| formula | symmetry | method | θD^el [K] |
|---|---|---|---|
| ordered Sr0.5Ca0.5S | R-3m | DFT-LDA | 397.4 |